Calculated properties

Sn2GeSi (P3m1), +1.5% biaxial strain in the (0001) plane, other dimensions held | GFN1-xTB (tight binding) | minimum optical phonon frequency ω_min at the Γ point (imaginary modes negative) 31.79 cm-1
4H-GeC (P63mc, no. 186), +1% isotropic strain within the (0001) plane | GFN1-xTB (tight binding) | minimum optical phonon frequency ω_min at the Γ point (imaginary modes negative) 99.94 cm-1
Ta2NbP3 (P-6, no. 174) | revPBE | minimum optical phonon frequency ω_min at the Γ point (imaginary modes negative) 33.80 cm-1
ZrTaC2 (P4/mmm, no. 123), strained +6.75% in shear between [001] and [110] | PET-OMAD-S (machine-learned potential) | minimum optical phonon frequency ω_min at the Γ point (imaginary modes negative) 174.6 cm-1
ordered SnGeSe1.5Te1.5 (Cm, no. 8) | PET-OMat-S (machine-learned potential) | minimum optical phonon frequency ω_min at the Γ point (imaginary modes negative) 29.63 cm-1
fluorite MgF2 (Fm-3m) | RPBE | minimum optical phonon frequency ω_min at the Γ point (imaginary modes negative) 210.7 cm-1
Lu3PbS4 (Pm-3m, no. 221) | PBE | minimum optical phonon frequency ω_min at the Γ point (imaginary modes negative) 26.32 cm-1
rock-salt InN (Fm-3m), -1.6% uniaxial strain along [001] | GFN1-xTB (tight binding) | minimum optical phonon frequency ω_min at the Γ point (imaginary modes negative) 245.9 cm-1
Ge2Si (Imm2, no. 44) | PET-MAD-S 1.6 (machine-learned potential) | minimum optical phonon frequency ω_min at the Γ point (imaginary modes negative) 91.05 cm-1
AgLi7O4 (R-3m) | MACE-MPA-0 (machine-learned potential) | minimum optical phonon frequency ω_min at the Γ point (imaginary modes negative) -89.31 cm-1
LiHgSi12 (P6/mmm, no. 191) | r2SCAN | minimum optical phonon frequency ω_min at the Γ point (imaginary modes negative) -147.8 cm-1
Ga5InP6 (P3m1, no. 156) | PET-MAD-S 1.6 (machine-learned potential) | minimum optical phonon frequency ω_min at the Γ point (imaginary modes negative) 43.21 cm-1
K2Sb2Al2O7 (P-3m1, no. 164), strained +1.2% in shear between [1-100] and [0001] | r²SCAN+D3(BJ)-ATM | minimum optical phonon frequency ω_min at the Γ point (imaginary modes negative) 48.90 cm-1 | mean electronic dielectric constant ε∞ 3.042 | orientationally averaged refractive index in the long-wavelength limit 1.744
Cr2AlNbS6 (R3) | PET-OMat-S (machine-learned potential) | minimum optical phonon frequency ω_min at the Γ point (imaginary modes negative) 151.3 cm-1
Heusler Ni2MnSn (Fm-3m) | PET-OMat-S (machine-learned potential) | minimum optical phonon frequency ω_min at the Γ point (imaginary modes negative) 135.0 cm-1
AgYO2 (R-3m, no. 166) | MACE-MPA-0 (machine-learned potential) | minimum optical phonon frequency ω_min at the Γ point (imaginary modes negative) 23.85 cm-1